Computed values

RPBE on r2SCAN+rVV10 geometries run on one Hf atom on a free-standing octahedral (1T) PtSe₂ monolayer missing one Se atom from its upper face (remark: not checked against measurements; may not be converged; from below, a trap on the path costs more to leave) finished: ΔE‡ for downward passage through the sheet, relative to the landing site on the upper face = 2.93 eV, penetration barrier from below, relative to the landing site = 0.14 eV
DFT-LDA run on 180°-twisted SnS₂ bilayer shifted halfway from AbC AcB to AbC BaC stacking, notation starts at the bottom, capitals mark anions, subject to a perpendicular field D/ε0, positive when directed upward, structure kept fixed (remark: not checked against measurements) finished: E − E(AbC AcB) at -2 V/nm = 21.76 meV per unit cell, E − E(AbC AcB) at -1 V/nm = 21.95 meV per unit cell, E − E(AbC AcB) at -0.4 V/nm = 22.05 meV per unit cell, E − E(AbC AcB) at 0 V/nm = 22.12 meV per unit cell, E − E(AbC AcB) at 0.4 V/nm = 22.19 meV per unit cell, E − E(AbC AcB) at 1 V/nm = 22.28 meV per unit cell
harmonic transition-state theory on RPBE//rev-vdW-DF2 run on the reaction SiH3Cl* → SiH3* + Cl* on Si-terminated NiSi2(111) precovered with 3.3 (EtCp) per nm², 1.54 nm² cell (remark: the layer rearranges into a lower form than its reference; the layer has a lower arrangement that the search missed; the barrier may be too high, as the path starts above the reactants' lowest state; the surface itself rearranges; the search may have missed a lower arrangement of the layer) finished: log10 kb (s⁻¹ per site, unit coverages) at 300 °C = 2.3
r2SCAN+rVV10 run on Pca2₁ ZrO₂ with 12.5% Gd on cation sites, compensated by vacancies on 3.12% of O sites, (111) thin film under 0% biaxial strain, one quasirandom Zr₂₈Gd₄O₆₂ supercell (remark: not checked against measurements; a more distorted form of the stress-free polar phase is lower) finished: ⟨ε^S⟩, static relative permittivity = 26.8, out-of-plane static dielectric constant at fixed strain = 25.3, ε∞ (mean) = 4.88, static dielectric constant for E ∥ a (long axis), clamped cell = 20.9, static dielectric constant along b at fixed strain = 26.4, low-frequency dielectric constant along [001], the polar axis, at constant strain = 33.2
HSE06 hybrid DFT run on monoclinic HfO₂ (P2₁/c), O-site vacancy (V(O)), 3-coordinate O site, mean O–Hf bond length 2.08 Å, spin-only moments 0 μB (charge +2) and 1 μB (charge +1) finished: E(2+/+) - E_VBM = 3.65 eV, E_CBM - E(2+/+) = 2.07 eV
spin-polarized r2SCAN+rVV10 on geometries relaxed without spin run on short-circuited W(110)/Pca2_1-Hf₀.₅Zr₀.₅O₂(001)/W(110) heterostructure, 8 cation planes thick, ordered alloy, bcc W strained to fit the film, abrupt single-domain model, polarization counted from cubic fluorite, with 1/2 O removed for each outermost cation at its top interface, at the bottom electrode (remark: the same calculation in r2SCAN+rVV10 missed its lab check; includes any change in the interface's bonding) finished: change in electron barrier height on polarisation reversal (pointing away from the electrode minus towards it) = -0.40 eV
r2SCAN+rVV10//rev-vdW-DF2 run on C adlayer on the mixed Si/Ti-terminated Ti₅Si₃(0001) surface, periodic surface cell of 1.44 square nanometres (remark: not checked against measurements; the surface itself rearranges; run without spin, with rev-vdW-DF2's change with spin added; the program warned about an electronic state) finished: E_f per adsorbate at 4.2 nm⁻² (average, referenced to CH₄(g) and H₂(g)) = 0.23 eV, E_f per adsorbate at 8.3 nm⁻² (average, referenced to CH₄(g) and H₂(g)) = 1.09 eV
GGA-PBEsol run on wurtzite AlN with B on 4.17% of the cation sites, (0001) film at -3% biaxial strain, one quasi-random Al46B2N48 cell, single domain (remark: not checked against measurements) finished: piezoelectric constant e33 = 1.01 C/m2, piezoelectric constant e31 = -0.79 C/m2, piezoelectric constant e15 = -0.54 C/m2, e31,f piezoelectric coefficient of a substrate-clamped film = -1.04 C/m2
ωB97M-V//r2SCAN+rVV10 run on amorphous MoO3 with 4.1 OH per nm² (a model of molybdenum's native oxide), reaction O-H* + MoO2(acac)2 → O-MoO2(acac)* + Hacac (MoO2(acac)2 = bis(acetylacetonato)dioxomolybdenum), 1.46 nm² cell (remark: not checked against measurements; a structure isn't fully relaxed; one patch of a glass that a learned potential made) finished: ΔE, separated reactants → separated products = -0.33 eV, energy of desorption of the volatile product = 0.56 eV
r2SCAN+rVV10 run on clean GaN(10-10), strained by +3.0% in its plane, neutral O atom on N's site, 1.40 nm² cell finished: bond-averaged d(O–host) for O in the surface atomic layer = 1.93 Å, mean distance from O in the second atomic layer to its bonded host neighbours = 2.07 Å, mean distance from O in the third atomic layer to its bonded host neighbours = 2.08 Å, mean bond length ⟨d(O–host)⟩ for O at a site in the 6th atomic layer = 2.06 Å
B2GP-PLYP-D3(BJ)//ωB97X-D3(BJ) run on gaseous RhF2Cl, name: chlorodifluororhodium (remark: the singlet is spin-contaminated, so the true gap is probably about twice this) finished: ΔE_elec(singlet − triplet) = 0.38 eV
r2SCAN on HSE06 geometries run on diamond cubic Si (Fd-3m), Pt–O complex (Pt(Si)–Oᵢ), charge -1, spin 1/2, about Cs symmetry, nucleus: Si with 4 Si at 2.33 to 2.37 Å, 3.99 Å from the atom with the most spin, mean of 2 alike (remark: sensitive to the k-mesh; rough, as it's sensitive to the k-mesh; the isotropic part lacks core polarization) finished: ²⁹Si isotropic hyperfine coupling constant = -18.5 MHz, axial component b of the ²⁹Si hyperfine tensor (A∥ = a + 2b) = -3.12 MHz